Calculated properties

compound, space group, case, method, remark, calculated band gap [eV], expt.
Sc3Au2Ga, P4/mmm, -, rev-vdW-DF2, -, 0.0, -
C5H8Te3, C2/c, at 4 GPa, LDA, -, 0.6, -
HfPdAg, "I4mm, No. 107", "+1% uniaxial strain along [110], other dimensions held", HSE06, -, 0.0, -
Lu2NBi, "P4/nmm, No. 129", at 8 GPa, HSE06, -, 0.0, -
ordered Zn0.4Hg0.6S0.4Te0.6, "Cm, No. 8", -, B3PW91, -, 0.5, -
Ag2CuAlSe4, "I-4, No. 82", "+3.6% uniaxial strain along [001], other dimensions held", PBEsol+DMFT, -, 0.0, -
COTe, "R3m, No. 160", -, HISS, -, 4.3, -
In2Al4As5Bi, "P3m1, No. 156", -, WC, -, 0.0, -
AgRhSe2, "R-3m, No. 166", -, v2-sregTM, -, 0.0, -
Sn2Si4C3Ge3, Pmm2, "+2% biaxial strain in the (010) plane, other dimensions held", AM05, -, 0.0, -
Co2PtSiGe, Amm2, -, PBEsol, -, 0.0, -
Ta8BP3, P422, -, HSE06, -, 0.0, -
LiBa4Bi3O12, "Im-3m, No. 229", +1% uniaxial strain along [111], HSE06, doubtful: two programs disagree under PBEsol, 2.0, -
CaRuAs, "P4/nmm, No. 129", -, rVV10+SOC, -, 0.0, -
KAuS2O8, "P-1, No. 2", -, evGW0@PBEsol, -, 5.0, -
ZrPtS4, P2/m, +0.5% uniaxial strain along [001], rVV10, -, 0.6, -
BaCaBiBr, R-3m, -, r²SCAN, -, 2.2, -
Zr4HfSiN2, "P-6m2, No. 187", +2.4% biaxial strain in the (0001) plane, r2SCAN+SOC, -, 0.0, -
SnCd3Se4, I4/mmm, -1% biaxial strain in the (001) plane, PBEsol, -, 0.0, -
MoCoGaC, P-3m1, -, PBEsol+DMFT, -, 0.0, -
KAg2PCl6, "R3, No. 146", -, HSE06+D3, -, 4.0, -
MgPt2Al, "P4/mmm, No. 123", -, rSCAN, -, 0.0, -
C28H22O2S4, "P21/c, No. 14", at 2 GPa, HSE06+D3(BJ), -, 1.7, -
pseudobrookite-type magnesium dititanate, -, +5.4% shear strain between [010] and [100], r²SCAN, -, 3.2, "unstrained MgTi2O5 (pseudobrookite, Cmcm): band gap 3.4 eV"